First-principles data

intermetallic Ti5RuZn4 [#123] / DFT (r2SCAN) / universal anisotropy index 1.4
intermetallic HfZrRuIr [#216] / DFT (r2SCAN) / universal anisotropy index 0.32
La2PtGe3 [Pmm2] / DFT (r2SCAN) / universal anisotropy index 0.15
lanthanum rhodium tin antimonide (LaRh2SnSb) [#129] / DFT (r2SCAN) / universal anisotropy index 0.24
Pd2PtAu [P4/mmm] / DFT (r2SCAN) / universal anisotropy index 0.69
La2MgIr3As4 [P-4m2] / DFT (r2SCAN) / universal anisotropy index 0.09
scandium ruthenium gallium silicide (Sc2Ru5GaSi2) [#127] / DFT (r2SCAN) / universal anisotropy index 0.96
AsGeN2V4 [#187] / DFT (r2SCAN) / universal anisotropy index 0.56
LiMgPdSn-type CoFeRuSi / DFT (r2SCAN) / universal anisotropy index 0.86
intermetallic Pd3Pt7 [#12] / DFT (r2SCAN) / universal anisotropy index 0.37
intermetallic V2MoMn3 [#123] / DFT (r2SCAN) / universal anisotropy index 0.38
La5Ga2Te [I4/mcm] / DFT (r2SCAN) / universal anisotropy index 0.46
La2CoSn2 [C2/m] / DFT (r2SCAN) / universal anisotropy index 2.5
intermetallic CaY3Mg4 [#123] / DFT (r2SCAN) / universal anisotropy index 1.7
Al2CuFeIr2Ti2 [#115] / DFT (r2SCAN) / universal anisotropy index 1.2
intermetallic PdPt4Au [#123] / DFT (r2SCAN) / universal anisotropy index 0.76
copper selenide (Cu3Se2) [#155] / DFT (r2SCAN) / universal anisotropy index 0.76
intermetallic Ba2Sr6Pt [#225] / DFT (r2SCAN) / universal anisotropy index 1.1
bismuth niobium sulfide (BiNb6S8) [#147] / DFT (r2SCAN) / universal anisotropy index 1.9
lanthanum gold arsenide (La3Au2As4) [#12] / r2SCAN+rVV10 / universal anisotropy index 0.87
barium bismuth oxide (Ba8Bi10O27) [#148] / DFT (r2SCAN) / universal anisotropy index 0.13
Ca2Ir3O9 [Im-3] / DFT (r2SCAN) / universal anisotropy index 0.41
intermetallic TiTaVRh [#99] / DFT (r2SCAN) / universal anisotropy index 0.03
zirconium cobalt germanide (Zr4Co4Ge7) [#139] / DFT (r2SCAN) / universal anisotropy index 0.09
cobalt germanide (CoGe4) [#139] / DFT (r2SCAN) / universal anisotropy index 0.44
Mo3S4Se2Te2W [#156] / r2SCAN+rVV10 / universal anisotropy index 3.3
lanthanum rhodium iridium phosphide (La2RhIr3P4) [#115] / DFT (r2SCAN) / universal anisotropy index 0.18
V4CrFe [P4/mmm] / DFT (r2SCAN) / universal anisotropy index 0.37